Computed values

Sn$_{3}$CSi$_{12}$ in P3m1, No. 156 / vdW-DF2 (remark: doubtful: it includes the strain energy of another functional's geometry) / alloy formation enthalpy from the P3m1 parent compounds SnSi$_{3}$ and CSi$_{3}$: 23.00 meV per atom